Computed values

We ran r²SCAN on a Ga atom (bonded to 4 O at 1.83 to 1.90 Å) in In-Ga-Zn oxide (amorphous, 2:2:1 metal atomic ratio) (defect-free quenched configuration #8) (remark: such values missed their lab check; a learned potential made the glass) and found that its NQCC C_Q for Ga-71 is -13.2 MHz and its ηQ is 0.82.